| compound | system | method | remark | log10 uptake rate ratio (bare Si to Al₂O₃) at 400 °C | log10 uptake rate ratio (bare Si to Al₂O₃) at 500 °C |
|---|---|---|---|---|---|
| bare (100)-oriented Si substrate with p(2×2)-ordered buckled dimers vs. an a-Al₂O₃ substrate with 7.2 surface OH groups/nm² | initial uptake of SiH4 with no inhibitor, partial pressure of the precursor: 10 Pa | transition-state theory on rev-vdW-DF2//r²SCAN+rVV10 (no better than guessing on published processes) | this method missed its lab check on sticking probabilities; first steps on ideal surfaces, not a film's selectivity; one patch of a glass that a learned potential made; the slab has a lower form; this approach missed its lab check on selectivity; uptake on Al2O3 is rough | 3.4 | 2.7 |